Calculated properties

Formula  Space group  Functional  Density of states at the Fermi energy [per eV per atom]
Ca2In6Rh  P-3m1, #164  DFT-r2SCAN  0.52
AlHf2Ni9  P4/mmm, #123  DFT-r2SCAN  0.38
CoLa2Sr  R3m, #160  DFT-r2SCAN  0.73
BiC2Sc4Si  P-6m2, #187  DFT-r2SCAN  0.30
Nb3O12Sr4V  Im-3m, #229  r2SCAN+U  0.14
Ge4Sr5  C2/m, #12  DFT-r2SCAN  0.27
Ag2BaZn  R-3m, #166  DFT-r2SCAN  0.49
InN  F-43m, #216  DFT-r2SCAN  0.002
LaRh2Zn3  P6/mmm, #191  DFT-r2SCAN  0.49
CaLaTe2  P6_3/mmc, #194  r2SCAN+rVV10  0.12
CCo2SnY2  Immm, #71  DFT-r2SCAN  0.62
GePt8Sr3  R3m, #160  DFT-r2SCAN  0.56